Formula & Symmetry & System & Theory & Result \\
\hline
Sb2Te5 & - & neutral Sb-on-Te antisite (4-fold site) in a sheet, 35-atom cell & GGA-PBEsol & height between the outermost atoms 4.298 Å; mean outward shift of the defect site's first shell of neighbours 0.024 Å; largest shift of a host atom 0.097 Å \\
Hf3Zr2Se10 & - & neutral Se vacancy (site 3 of 5) in a sheet, 30-atom cell & GGA-PBEsol & height between the outermost atoms 3.571 Å; mean outward shift of the defect site's first shell of neighbours 0.377 Å; largest shift of a host atom 0.404 Å \\
SnPtO4 & - & Ge substituting for Sn in a sheet, 16.7% Ge & HSE & height between the outermost atoms 1.958 Å; mean distance from the doped site to its 6 nearest neighbours 1.943 Å; change in area per atom -1.784 % \\
LuHCl & R3̄m, rhombohedral & nanosheet, 2 layers & r²SCAN+D3(BJ) & height between the outermost atoms 14.90 Å; mean spacing of the layers 8.949 Å \\
Nb3Br8 & - & neutral Br vacancy (site 2 of 4) in a sheet, 33-atom cell & r²SCAN & height between the outermost atoms 3.824 Å; mean outward shift of the defect site's first shell of neighbours 0.138 Å; largest shift of a host atom 0.145 Å \\
WMoS₂Te₂ & - & V_W× in a sheet, 36-atom cell & HSE & height between the outermost atoms 3.509 Å; mean outward shift of the defect site's first shell of neighbours 0.012 Å; largest shift of a host atom 0.260 Å \\
Hf₅S₈Se₂ & - & Se_S× (site 2 of 4) in a sheet, 30-atom cell & r²SCAN & height between the outermost atoms 3.350 Å; mean outward shift of the defect site's first shell of neighbours 0.006 Å; largest shift of a host atom 0.030 Å \\
NbS2H & R3m & sheet, 1 layer & HSE06+D3 & height between the outermost atoms 3.244 Å; lattice constant a 3.299 Å \\